{"formula": "C13H13AgN4O3S", "sg": "P-1", "xc": "r²SCAN+rVV10", "energy of formation [eV/atom]": -0.13}
{"formula": "DyAsSe", "sg": "Pnma", "xc": "r²SCAN", "energy of formation [eV/atom]": -1.67}
{"formula": "Ba2TaS4", "sg": "I4/mmm", "xc": "r²SCAN+rVV10", "energy of formation [eV/atom]": -1.94}
{"formula": "Mg4IrGa", "sg": "I4/mcm", "xc": "r²SCAN", "energy of formation [eV/atom]": -0.28}